{"formula": "ordered Sc0.25Al0.75N", "sg": "Pm", "xc": "r2SCANh", "calculated Eg [eV]": 4.88}
{"formula": "InAl2Bi3", "sg": "Imm2", "xc": "r2SCAN+D3(BJ)", "atomic volume [Å^3/atom]": 33.7}
{"formula": "SrMgZnGa2", "sg": "I-4m2", "case": "+0.75% (110) biaxial strain", "xc": "DFT-PBEsol", "minimum optical phonon frequency ω_min at the Γ point (imaginary modes negative) [cm-1]": 90.53}
{"formula": "Ru2IrAg", "sg": "Pmmm", "xc": "r2SCAN-L", "atomic volume [Å^3/atom]": 14.9}
{"formula": "In2Ga4NP4As", "sg": "P1", "xc": "LC-ωPBE", "calculated Eg [eV]": 5.76}
{"formula": "ordered Ga0.2Al0.8Sb", "sg": "I-4m2", "xc": "DFT-PBEsol", "remark": "doubtful: two programs disagree under PBEsol", "mean electronic dielectric constant ε∞": 12.94}
{"formula": "VMo", "sg": "Cmmm", "xc": "DFT-r2SCAN", "EPC constant λ": 0.410, "mean free path of electrons at 300 K [nm]": 8.505}
{"formula": "W5Ag", "sg": "Cmmm", "xc": "DFT-PBEsol", "near-Fermi-level density of states (DOS, window half-width ≈ 0.4 eV) [states/eV per atom]": 0.875}
{"formula": "Ti3AlC", "sg": "Pm-3m", "xc": "DFT-PBEsol", "heat of formation [eV/atom]": -0.65}
{"formula": "Cu3MoN4", "sg": "Pmn21", "xc": "DFT-PBEsol", "minimum optical phonon frequency ω_min at the Γ point (imaginary modes negative) [cm-1]": 99.05}
{"formula": "Bi2OS2", "sg": "C2/m", "xc": "rVV10", "heat of formation [eV/atom]": -0.76}
{"formula": "VMnF6", "sg": "R-3", "xc": "r2SCAN+rVV10", "remark": "not the ground state", "atomic volume [Å^3/atom]": 12.3}